First-principles data

clean Ru(0001) surface, surface Ru atom (bonded to 9 Ru, and to Mg of the adsorbate; 0.1 Å below the adsorbate-free surface's top heavy atom; one of 2 alike) beside intact adsorbed MgCp2, adsorbed at a surface density of 0.99 × 10¹⁴ per cm² by r2SCAN ΔSCF on r2SCAN+rVV10 geometries (remark: its lab check passed, but had no case like this; partly dissociated, with a bond stretched by over 18%) → Ru 3d5/2 binding energy (referenced to the Fermi level, calibrated to one measured line) 279.48 eV, Ru 3d5/2 chemical shift referenced to the substrate's own Ru 3d5/2 line -0.51 eV, Ru 3d5/2 XPS shift due to initial-state effects, measured from the substrate's own peak -0.48 eV, final-state term of ΔEB(Ru 3d5/2) relative to the substrate peak -0.03 eV